First-principles data

Pt$_{2}$CuCa$_{7}$O$_{12}$ (C2) was studied in r2SCAN, where its hydrostatic pressure coefficient of the energy gap equals -3.4 meV/GPa, its computed hydrostatic deformation potential of the gap (dE_g/dlnV) equals 0.39 eV, its computed volume deformation potential of the minimum direct band gap equals 0.02 eV, its slope of ln(magnetic moment) vs. ln(volume) equals 0.11 and its bulk modulus equals 116 GPa.
Within r2SCAN+rVV10, Cd2P2Se6 (R-3) is found to have a hydrostatic pressure coefficient of the energy gap of 76.2 meV/GPa, a computed hydrostatic deformation potential of the gap (dE_g/dlnV) of -1.78 eV, a computed volume deformation potential of the minimum direct band gap of -1.10 eV and a bulk modulus of 23.3 GPa.
Within r2SCAN+rVV10, C$_{10}$H$_{9}$N$_{3}$OS (P$\bar{1}$) is found to have a hydrostatic pressure coefficient of the energy gap of -19.2 meV/GPa, a computed hydrostatic deformation potential of the gap (dE_g/dlnV) of 0.20 eV, a computed volume deformation potential of the minimum direct band gap of 0.06 eV and a bulk modulus of 10.4 GPa.
CdC$_{5}$ONH$_{5}$Cl$_{2}$ (C2/c) was studied in r2SCAN+rVV10, where its hydrostatic pressure coefficient of the energy gap equals -96.1 meV/GPa, its computed hydrostatic deformation potential of the gap (dE_g/dlnV) equals 2.06 eV, its computed volume deformation potential of the minimum direct band gap equals 1.94 eV and its bulk modulus equals 21.4 GPa.
CdMgTeSe (I2$_{1}$2$_{1}$2$_{1}$) was studied in r2SCAN+rVV10, where its hydrostatic pressure coefficient of the energy gap equals 55.8 meV/GPa, its computed hydrostatic deformation potential of the gap (dE_g/dlnV) equals -2.54 eV, its computed volume deformation potential of the minimum direct band gap equals -2.54 eV and its bulk modulus equals 45.5 GPa.
Within r2SCAN+rVV10, C12H12F4O8Zn (P-1) is found to have a hydrostatic pressure coefficient of the energy gap of -101 meV/GPa, a computed hydrostatic deformation potential of the gap (dE_g/dlnV) of 1.52 eV, a computed volume deformation potential of the minimum direct band gap of 1.46 eV and a bulk modulus of 15.0 GPa.
HgCuSeBr (Pmma) was studied in r2SCAN+rVV10, where its hydrostatic pressure coefficient of the energy gap equals 65.1 meV/GPa, its computed hydrostatic deformation potential of the gap (dE_g/dlnV) equals -2.38 eV, its computed volume deformation potential of the minimum direct band gap equals -2.38 eV and its bulk modulus equals 36.6 GPa.
SrBa$_{2}$S$_{3}$ (P$\bar{3}$m1) was studied in r2SCAN+rVV10, where its hydrostatic pressure coefficient of the energy gap equals -34.4 meV/GPa, its computed hydrostatic deformation potential of the gap (dE_g/dlnV) equals 1.68 eV, its computed volume deformation potential of the minimum direct band gap equals 2.08 eV and its bulk modulus equals 48.8 GPa.
Ruddlesden-Popper dibarium stannate was studied in r2SCAN, where its hydrostatic pressure coefficient of the energy gap equals 67.4 meV/GPa, its computed hydrostatic deformation potential of the gap (dE_g/dlnV) equals -7.41 eV, its computed volume deformation potential of the minimum direct band gap equals -8.39 eV and its bulk modulus equals 110 GPa.
Within r2SCAN+rVV10, AsP$_{5}$ (Cm) is found to have a hydrostatic pressure coefficient of the energy gap of -121 meV/GPa, a computed hydrostatic deformation potential of the gap (dE_g/dlnV) of 2.84 eV, a computed volume deformation potential of the minimum direct band gap of 2.63 eV and a bulk modulus of 23.5 GPa.
In the lab, CdO (Fm-3m) shows a bulk modulus of 140 GPa. Within r2SCAN, CdO (Fm-3m) is found to have a hydrostatic pressure coefficient of the energy gap of 14.3 meV/GPa, a computed hydrostatic deformation potential of the gap (dE_g/dlnV) of -2.13 eV, a computed volume deformation potential of the minimum direct band gap of -6.16 eV and a bulk modulus of 149 GPa.
Within r2SCAN+rVV10, BeZnTe$_{2}$ (Pna2$_{1}$) is found to have a hydrostatic pressure coefficient of the energy gap of -26.4 meV/GPa, a computed hydrostatic deformation potential of the gap (dE_g/dlnV) of 1.48 eV, a computed volume deformation potential of the minimum direct band gap of 1.48 eV and a bulk modulus of 56.2 GPa.
C$_{9}$H$_{10}$ClNO$_{2}$ (P$\bar{1}$) was studied in r2SCAN+rVV10, where its hydrostatic pressure coefficient of the energy gap equals -110 meV/GPa, its computed hydrostatic deformation potential of the gap (dE_g/dlnV) equals 1.45 eV, its computed volume deformation potential of the minimum direct band gap equals 1.27 eV and its bulk modulus equals 13.2 GPa.
MnSrPF (P4/nmm) was studied in r2SCAN, where its hydrostatic pressure coefficient of the energy gap equals -28.6 meV/GPa, its computed hydrostatic deformation potential of the gap (dE_g/dlnV) equals 1.78 eV, its computed volume deformation potential of the minimum direct band gap equals 1.56 eV, its slope of ln(magnetic moment) vs. ln(volume) equals 0.42 and its bulk modulus equals 62.2 GPa.
selenium monosulfide (P2$_{1}$2$_{1}$2$_{1}$) was studied in r2SCAN+rVV10, where its hydrostatic pressure coefficient of the energy gap equals -105 meV/GPa, its computed hydrostatic deformation potential of the gap (dE_g/dlnV) equals 1.31 eV, its computed volume deformation potential of the minimum direct band gap equals 0.63 eV and its bulk modulus equals 12.4 GPa.
NaBC$_{6}$H$_{3}$F$_{5}$ (P2$_{1}$) was studied in r2SCAN+rVV10, where its hydrostatic pressure coefficient of the energy gap equals -30.8 meV/GPa, its computed hydrostatic deformation potential of the gap (dE_g/dlnV) equals 0.49 eV, its computed volume deformation potential of the minimum direct band gap equals -0.11 eV and its bulk modulus equals 15.9 GPa.
W$_{2}$AlCuO$_{8}$ (P2/c) was studied in r2SCAN, where its hydrostatic pressure coefficient of the energy gap equals -9.3 meV/GPa, its computed hydrostatic deformation potential of the gap (dE_g/dlnV) equals 1.75 eV, its computed volume deformation potential of the minimum direct band gap equals 1.76 eV and its bulk modulus equals 188 GPa.
VRuSrO$_{6}$ (P3) was studied in r2SCAN, where its hydrostatic pressure coefficient of the energy gap equals -3.9 meV/GPa, its computed hydrostatic deformation potential of the gap (dE_g/dlnV) equals 0.37 eV, its computed volume deformation potential of the minimum direct band gap equals 0.41 eV, its slope of ln(magnetic moment) vs. ln(volume) equals 0.13 and its bulk modulus equals 94.2 GPa.
skutterudite Co$_{2}$Ge$_{3}$Te$_{3}$ (R$\bar{3}$) was studied in r2SCAN, where its hydrostatic pressure coefficient of the energy gap equals 5.8 meV/GPa, its computed hydrostatic deformation potential of the gap (dE_g/dlnV) equals -0.53 eV, its computed volume deformation potential of the minimum direct band gap equals -2.12 eV and its bulk modulus equals 91.8 GPa.
Within r2SCAN+U, PtNiCaO$_{4}$ (Imma) is found to have a hydrostatic pressure coefficient of the energy gap of -0.3 meV/GPa, a computed hydrostatic deformation potential of the gap (dE_g/dlnV) of 0.05 eV, a computed volume deformation potential of the minimum direct band gap of 0.78 eV, a slope of ln(magnetic moment) vs. ln(volume) of 0.00 and a bulk modulus of 144 GPa.
Within r2SCAN, LiTbP4O12 (C2/c) (remark: 4f levels left out) is found to have a hydrostatic pressure coefficient of the energy gap of 60.1 meV/GPa, a computed hydrostatic deformation potential of the gap (dE_g/dlnV) of -3.60 eV, a computed volume deformation potential of the minimum direct band gap of -3.64 eV and a bulk modulus of 59.9 GPa.
IrTi$_{3}$Sr$_{4}$O$_{12}$ (P4/m) was studied in r2SCAN, where its hydrostatic pressure coefficient of the energy gap equals -1.0 meV/GPa, its computed hydrostatic deformation potential of the gap (dE_g/dlnV) equals 0.19 eV and its bulk modulus equals 188 GPa.
ZrCuSiAs-type LaZnAsO (P4/nmm) was studied in r2SCAN, where its hydrostatic pressure coefficient of the energy gap equals -16.7 meV/GPa, its computed hydrostatic deformation potential of the gap (dE_g/dlnV) equals 1.22 eV, its computed volume deformation potential of the minimum direct band gap equals 1.22 eV and its bulk modulus equals 73.2 GPa.
Within r2SCAN, KAg2AsO4 (I-42m) is found to have a hydrostatic pressure coefficient of the energy gap of -31.2 meV/GPa, a computed hydrostatic deformation potential of the gap (dE_g/dlnV) of 1.89 eV, a computed volume deformation potential of the minimum direct band gap of -0.30 eV and a bulk modulus of 60.6 GPa.